First-principles data

The reaction O-[C6H12BO2]* + MoO2Cl2 → O-MoOCl2(O[C6H12BO2])* at a full inhibitor layer of pinacolborane (bound by HBpin + H* → BC6H12O2* + H2; 2.8 per nm²), less one molecule per cell, on non-crystalline SiO2 with 4.1 surface OH groups per square nanometer (1.45 nm² cell) was studied in r2SCAN+rVV10 (remark: one patch of a glass that a learned potential made; the slab has a lower form), where its atoms-in-molecules (AIM) charge of the reacting B atom at the transition state equals 2.42 e and its atoms-in-molecules (AIM) charge of the reacting Mo atom at the transition state equals 2.56 e.

Within scalar-relativistic r2SCAN, an isolated Si⁰–As⁰ atom pair (lowest electronic state found, relative to the separate atoms) (remark: not checked against measurements) is found to have a V(r = 0.5 Å) of 928.4 eV, a V(r = 0.6 Å) of 530.5 eV, a V(r = 0.7 Å) of 303.0 eV, a V(r = 0.8 Å) of 181.2 eV, a V(r = 0.9 Å) of 114.0 eV and a V(r = 1 Å) of 74.25 eV.